Calculated properties

We ran r2SCAN on r2SCAN+rVV10 geometries on an O atom (in a molecule with no bond to the surface; bonded to H and O; donating an H bond to O; one of 2 alike) of intact adsorbed H2O2 on α-cristobalite SiO2(101) with 2.4 OSiMe3 and 2.4 OH per nm² (coverage 0.61 per nm²) (remark: one of several forms of this termination; at best metastable, as a reacted form is lower) and found that its ground-state Bader charge of O is -0.64 e and its difference between the highest and lowest initial-state O 1s shifts of like atoms is 0.20 eV.

We ran r2SCAN on Y substituting for Hf paired with C substituting for O in monoclinic hafnium oxide (charge +3, on the O site with 3 Hf at 2.04 to 2.14 Å, atom: O with 1 C at 1.29 Å, 1 Hf at 2.16 Å and 1 Y at 2.35 Å, 1.3 Å from the defect) and found that its ground-state Bader charge of O is -1.27 e and its change in O Bader charge relative to the perfect crystal is 0.02 e.

When an O atom (in C6O5W; bonded to C, and to Ga of the surface; O-C 1.27 Å, O-surface Ga 2.03 Å) of reacted W(CO)6 (split into C6O5W (on Ga and N) and O (on Ga)) on bare (10-10) face of GaN (at a coverage of 1.01/nm²) is calculated with r2SCAN on r2SCAN+rVV10 geometries (remark: other products may be lower), the ground-state Bader charge of O is -1.23 e, the Bader charge of O with the core hole (hole charge included) is -0.75 e and the Bader electrons gained by the adsorbate upon core-hole creation (overestimates the charge transfer) is 0.38.